First-principles data

compound  space group  measured  functional  remark  result
Tl3PmSe3  P21/m  -  r2SCAN+rVV10  -  average electron effective mass 0.33 m_e
SnIrMgCa  Cmc2$_1$  -  DFT (r2SCAN)  -  DOS(E$_F$) (with SOC) 0.40 per eV per atom
La3(BO3)S3  P-1  -  DFT (r2SCAN)  -  B/G 2.18; v$_l$ 5.31 km s⁻¹; shear-wave speed c$_s$ 2.84 km s⁻¹; average elastic wave velocity v$_m$ 3.17 km s⁻¹; Θ$_D$ 352 K; minimum lattice thermal conductivity 0.85 W/(m·K)
Pd$_3$Te  I-4  -  DFT (r2SCAN)  -  intraband plasma frequency 2.10 eV; root-mean-square Fermi velocity 2.92 ×10⁵ m/s; ρ$_0$ × λ 35.8 ×10⁻¹⁶ Ω m²; lowest free-carrier plasma energy 1.83 eV; maximum plasma frequency 2.57 eV; electrical resistivity times electron mean free path (ρ·λ) for transport along the best axis 24.4 ×10⁻¹⁶ Ω m²
InBO3  Pnma  InBO3 (calcite type, R-3c): band gap = 5.3 eV (powder)  DFT (r2SCAN)  -  r2SCAN E$_g$ w/o SOC 3.36 eV
CuNaK$_4$As$_2$  P6$_3$/mmc  -  r2SCAN+rVV10 shifted to the HSE06 gap  -  n(E ⊥ c) at 589 nm 2.70; refractive index along the c axis at 589 nm 4.68
CuYO$_3$  P6$_3$cm  -  DFT (r2SCAN)  -  imaginary dielectric function ε$_2$ (interband only) at 0.5 eV 7.9; imaginary dielectric function ε$_2$ (interband only) at 0.75 eV 5.1; imaginary dielectric function ε$_2$ (interband only) at 1 eV 7.7; imaginary dielectric function ε$_2$ (interband only) at 1.25 eV 6.6; imaginary dielectric function ε$_2$ (interband only) at 1.5 eV 6.8; imaginary dielectric function ε$_2$ (interband only) at 2 eV 7.5
Sr2PdAl7  P-4m2  -  DFT (r2SCAN)  -  density of states at the Fermi level 0.35 per eV per atom
InZnAu$_4$  P2$_1$/m  -  DFT (r2SCAN)  -  E$_f$ -0.14 eV/atom
Pt$_8$Ti$_2$Ge  Immm  -  DFT (r2SCAN)  -  mean ε2 over 800–2500 nm (interband only, no Drude term) 37
Ru$_5$Ca$_2$B$_4$  Fmmm  -  DFT (r2SCAN)  -  main component V$_{zz}$ of the EFG tensor at Ca -2.83 ×10²¹ V/m²; Ca quadrupolar asymmetry parameter η$_Q$ 0.70; absolute value of eQV_zz/h at the calcium nucleus 2.79 MHz; highest ν$_{NQR}$(Ca) 0.567 MHz; main component V$_{zz}$ of the EFG tensor at B 0.95 ×10²¹ V/m²; B quadrupolar asymmetry parameter η$_Q$ 0.48
Cr$_2$Sr$_2$CsF$_{11}$  I4/mmm  -  r2SCAN+U  -  ab-plane hole mass 43 m_e
Mg$_2$Fr$_3$H$_7$  I4/mmm  -  DFT (r2SCAN)  -  E$_f$ -0.25 eV/atom
LaFeAsO  P4/nmm  -  DFT (r2SCAN)  -  n(As 4s) per atom summed over filled states 1.7; arsenic 4s band centre (filled states only, valence band top at zero) -11.31 eV; n(As 4p) per atom summed over filled states 4.1; arsenic 4p band centre (filled states only, valence band top at zero) -3.22 eV; n(O 2p) per atom summed over filled states 4.7; oxygen 2p band centre (filled states only, valence band top at zero) -3.99 eV
Zn$_3$Pd  I4/mmm  -  DFT (r2SCAN)  -  B$_0$ 132 GPa
MoTmO$_4$  C2/c  -  r2SCAN+U  4f levels left out  energy above the convex hull 0.0 meV atom⁻¹; ρ 7.75 g/cm3; net magnetic moment excluding 4f moments 0.00 μB per formula unit